At the r²SCAN with HSE06 band edges + a polaron self-interaction correction level, Mg_Hf in HfO4Zr (Cmmm) shows a zero-phonon line for electron capture in charge state -1 of 4.35 eV, a relaxation energy E_rel (electron capture, initial charge -1) of 1.47 eV, a mean phonon energy of the q → q − 1 electron-capture transition with q = -1 of 51 meV, a HR factor S, lower limit (e⁻ capture, charge state -1) of 29.1, a classical electron capture barrier ΔEb (initial charge -1) of 1.41 eV and a full width at half maximum of the emission band at 300 K for electron capture at charge -1 of 0.74 eV.

At the DD-RSH-CAM level, Ta_In in zinc-blende AsIn (F-43m) (remark: this method missed its lab check on levels) shows a zero-phonon line for hole capture in charge state +1 of 0.33 eV, a Franck–Condon shift for hole capture at charge +1 of 0.15 eV, an average phonon energy ⟨ħω⟩ for hole trapping at a defect of charge +1 of 25 meV, a lower bound on the Huang–Rhys factor S for hole capture in charge state +1 of 5.9 and a classical barrier height Eb for nonradiative h⁺ capture at q = +1 of 0.06 eV.